Computed values

We ran r2SCAN on YZn10Ga2 (#69) and found that its volume is 16 Å³/atom.
We ran r2SCAN on ordered Ba0.5Ca0.5Zn (#38) and found that its interband ε2 (3 eV) is 5.4 and its interband ε2 (5 eV) is 2.9.
When AsSe5 (#8) is calculated with r2SCAN+rVV10, the mean Bader basin volume (As) is 18.0 Å³ and the mean Bader basin volume (Se) is 25.8 Å³.
When ZrPt2Zn2 (P21/m) is calculated with r2SCAN, the bulk modulus is 170 GPa.
We ran r2SCAN on Tl2AgNpS4 (#10) and found that its largest spin moment within a sphere is 2.62 μB.
When TlLaMgBr6 (#163) is calculated with r2SCAN+rVV10, the mean Bader charge (Tl) is 0.73 e, the mean Bader charge (La) is 2.03 e, the mean Bader charge (Mg) is 1.72 e and the mean Bader charge (Br) is -0.74 e.
When CaGd4ON4 (#87) is calculated with r2SCAN, the mean electron mass is 0.26 m_e.
We ran r2SCAN on BiRhSbO6 (#163) (remark: metallic, and in good metals electrons carry most of the heat) and found that its bulk over shear modulus is 2.00, its longitudinal sound speed is 5.27 km/s, its transverse sound speed is 2.89 km/s, its mean sound speed is 3.22 km/s, its Debye temperature is 407 K and its minimum lattice thermal conductivity is 1.1 W/(m K).
We ran r2SCAN on Hf2Rh3Al (#164) and found that its mean interband ε2 from 800 to 2500 nm is 37.
We ran r2SCAN on YRh4Sn (F-43m) and found that its colour CIELAB (L*) is 86, its colour CIELAB (a*) is 1, its colour CIELAB (b*) is 10 and its colour CIELAB (C*) is 10.
When K2NdP5O15 (#9) is calculated with r2SCAN, the volume is 14 Å³/atom.
When Cs2PuO3 (Cmc21) is calculated with r2SCAN+U, the mean Bader charge (Cs) is 0.82 e, the mean Bader charge (Pu) is 2.28 e and the mean Bader charge (O) is -1.31 e.
When La8NiIn3 (P63mc) is calculated with r2SCAN, the mean Bader basin volume (La) is 28.1 Å³, the mean Bader basin volume (Ni) is 27.5 Å³ and the mean Bader basin volume (In) is 40.7 Å³.
We ran r2SCAN on BiInO2 (R-3m) and found that its shear modulus is 42.2 GPa, its Young's modulus is 114 GPa, its Poisson ratio is 0.35, its density is 8.80 g/cm³, its hydrostatic bulk modulus is 124 GPa and its universal anisotropy index is 2.4.
We ran r2SCAN on Zr3WFe8 (R3m) and found that its states at the Fermi level is 0.60 per eV per atom.
We ran r2SCAN on the 119Sn Mössbauer spectrum of Ag3InSn2 (Cmcm) and found that its isomer shift against CaSnO3 or SnO2 (Sn) is 2.42 mm/s, its quadrupole splitting (Sn) is 0.97 mm/s, its field gradient Vzz (Sn) is -10.9 ×10²¹ V/m² and its field gradient's asymmetry (Sn) is 0.67.
We ran r2SCAN on Ba2CuAu6In (C2/m) and found that its mean Bader basin volume (Ba) is 28.3 Å³, its mean Bader basin volume (Cu) is 13.7 Å³, its mean Bader basin volume (Au) is 27.6 Å³ and its mean Bader basin volume (In) is 20.1 Å³.
When Fe3Ni3Al2 (#47) is calculated with r2SCAN, the electrons per atom (filled shells, Fe 3d) is 6.7, the band centre from the Fermi level (filled shells, Fe 3d) is -3.00 eV, the electrons per atom (filled shells, Ni 3d) is 8.9, the band centre from the Fermi level (filled shells, Ni 3d) is -2.57 eV, the electrons per atom (filled shells, Al 3p) is 2.6 and the band centre from the Fermi level (filled shells, Al 3p) is -4.28 eV.
We ran r2SCAN+rVV10 on C6H5N2NaO6 (C2) and found that its hole density of states mass is 6.8 m_e, its effective density of valence states at 300 K is 4.5e+20 per cm³ and its distance to the next valence band is 0.00 eV.
When TiCoPtZn (#216) is calculated with r2SCAN, the nearest neighbours (Co–Zn) is 2.61 Å, the nearest neighbours (Ti–Co) is 2.61 Å and the nearest neighbours (Ti–Pt) is 2.61 Å.
We ran r2SCAN+rVV10 on CaLaCo (#12) and found that its mean Bader charge (Ca) is 1.03 e, its mean Bader charge (La) is 0.32 e and its mean Bader charge (Co) is -1.27 e.
When the 121Sb Mössbauer spectrum of ThCr2Si2-type SrPd2Sb2 (I4/mmm) is calculated with r2SCAN, the isomer shift against InSb (Sb) is 0.75 mm/s, the quadrupole coupling (Sb) is -8.44 mm/s, the field gradient Vzz (Sb) is 19.2 ×10²¹ V/m² and the field gradient's asymmetry (Sb) is 0.00.
When Zr3Te2S4 (#156) is calculated with r2SCAN+rVV10, the interband ε2 (0.5 eV) is 0.14, the interband ε2 (0.75 eV) is 3.9, the interband ε2 (1 eV) is 6.2, the interband ε2 (1.25 eV) is 11, the interband ε2 (1.5 eV) is 21 and the interband ε2 (2 eV) is 6.5.
When Sc2RhPt (P4/mmm) is calculated with r2SCAN, the width of hyperbolic range is 0.00 eV and the mean interband ε2 from 800 to 2500 nm is 22.